Calculated properties

r2SCAN meta-GGA gives a pair made of Lu at the Hf position and Sn at the Hf position in monoclinic HfO2 (lowest-energy configuration for each charge state) (remark: the supercell may bias an open shell's anisotropy; not checked against measurements) a slope of the formation energy with tensile biaxial strain in the (001) plane (charge 0) of -62 meV/% and a slope of the formation energy with tensile strain under uniaxial stress along [100] (charge 0) of -19 meV/%.